Simulation summary

- magnesium silver aluminum selenide (MgAgAlSe₃) (Cm), uniaxially strained by -1% along [010]: PET-OMat-S (machine-learned potential) E_strained − E_unstrained 0.418 meV per atom, σ (uniaxial, tension positive) -0.502 GPa
- Co₃CuNi₄ intermetallic (Cm), -1.5% isotropic strain within the (001) plane: EAM (force field) E_strained − E_unstrained 5.428 meV per atom, mean in-plane normal stress in the tension-positive convention -5.342 GPa
- Br₂O₆Sb₄Sr (I4/mmm), +1.5% isotropic strain within the (001) plane: SevenNet-l3i5+D3(BJ) (machine-learned potential) E_strained − E_unstrained 3.702 meV per atom, mean in-plane normal stress in the tension-positive convention 2.214 GPa
- Li4UO5 (I4/m), +2.25% biaxial strain in the (001) plane: DFT (r2SCAN) E_strained − E_unstrained 4.501 meV per atom, mean in-plane normal stress in the tension-positive convention 3.009 GPa
- PtNi₄Al₅ intermetallic (P4/m), -2% isotropic strain within the (001) plane: EAM (force field) (remark: doubtful: it relaxed to a cell whose proportions differ from the given one's by over 8%) E_strained − E_unstrained 0.996 meV per atom, mean in-plane normal stress in the tension-positive convention -0.530 GPa
- Cr2W5 (C2/m), +1.2% biaxial strain in the (010) plane: SevenNet-l3i5 (machine-learned potential) E_strained − E_unstrained 2.243 meV per atom, mean in-plane normal stress in the tension-positive convention 1.974 GPa
- TaV₂Rh₃Ni₆ intermetallic (C2/m), +3% isotropic strain within the (100) plane: MACE-MPA-0 (machine-learned potential) E_strained − E_unstrained 29.67 meV per atom, mean in-plane normal stress in the tension-positive convention 11.85 GPa
- HfTa intermetallic (Pm-3m), -2.25% (001) biaxial strain, out-of-plane dimension fixed: PET-OMAD-S (machine-learned potential) E_strained − E_unstrained 15.83 meV per atom, mean in-plane normal stress in the tension-positive convention -6.177 GPa
- Mg6Si2NF (Fm-3m), +1.6% biaxial strain in the (111) plane, other dimensions held: TPSS E_strained − E_unstrained 3.974 meV per atom, mean in-plane normal stress in the tension-positive convention 2.552 GPa
- As₂GaIn₄Sb₃ (I-4m2), uniaxially strained by +2% along [100]: MACE-MPA-0 (machine-learned potential) E_strained − E_unstrained 2.173 meV per atom, σ (uniaxial, tension positive) 1.076 GPa
- In7GaSb8 (P-4m2), +0.8% uniaxial strain along [110]: DFT (LDA) E_strained − E_unstrained 0.240 meV per atom, σ (uniaxial, tension positive) 0.311 GPa
- scheelite strontium tungsten oxide (I4₁/a), -1.2% isotropic strain within the (110) plane: DFT-PBEsol E_strained − E_unstrained 2.019 meV per atom, mean in-plane normal stress in the tension-positive convention -1.431 GPa
- AgCu8 (P-31m), -0.5% uniaxial strain along [1-100]: EAM (force field) E_strained − E_unstrained 0.121 meV per atom, σ (uniaxial, tension positive) -0.628 GPa
- Cd₃HgS₂Se₂ (R3m), +1.6% (11-20) biaxial strain, out-of-plane dimension fixed: Stillinger-Weber (force field) E_strained − E_unstrained 5.685 meV per atom, mean in-plane normal stress in the tension-positive convention 2.112 GPa
- Fe₉CoPt₂ intermetallic (C2/m), +1.5% isotropic strain within the (001) plane: EAM (force field) E_strained − E_unstrained 6.010 meV per atom, mean in-plane normal stress in the tension-positive convention 5.365 GPa
- rubidium potassium copper phosphide (RbK₂Cu₃P₂) (R-3m), uniaxially strained by +2.25% along [11-20]: PET-OMat-S+D3(BJ) (machine-learned potential) E_strained − E_unstrained 1.191 meV per atom, σ (uniaxial, tension positive) 0.723 GPa